First-principles data

With PBEsol, we obtain for Sn3SbO4F3 (No. 146) an elastic constant C13 of 7.38 GPa, an elastic constant C33 of 94.15 GPa, an elastic constant C44 of 5.43 GPa, an isotropic Poisson ratio (VRH) of 0.321, an aggregate compressional wave velocity VP of 2.240 km/s and a transverse acoustic velocity vT in polycrystalline form of 1.151 km/s.
With GFN1-xTB (tight binding), we obtain for GaAl4As5 (No. 119) a modulus of rigidity (Hill average) of 28.13 GPa, a Young's modulus (Voigt–Reuss–Hill average) of 73.68 GPa, an isotropic Poisson ratio (VRH) of 0.310, an empirically predicted hardness HV of 4.247 GPa, an aggregate compressional wave velocity VP of 4.964 km/s and a transverse acoustic velocity vT in polycrystalline form of 2.606 km/s.